DFT results

Compound, Space group, System, Functional, Remark, Result
Bi2Sb4SeTe8, #8, +1.5% biaxial strain in the (100) plane, SevenNet-l3i5+D3(BJ) (machine-learned potential), -, volume 31.9 Å³/atom
SnGe2O6, #15, -0.5% biaxial strain in the (001) plane, HSE06@PBE, -, theoretical smallest direct gap 4.217 eV
SnGe, F-43m, -1.5% biaxial strain in the (110) plane, DFT-PBE, -, volume 29.5 Å³/atom
Re3LaSi2, #191, "+3% biaxial strain in the (0001) plane, other dimensions held", DFT-PBEsol, "doubtful: the k-mesh, or the interpolation on it, may be too coarse", density of states within about 0.2 eV of the Fermi level 0.883 states/eV per atom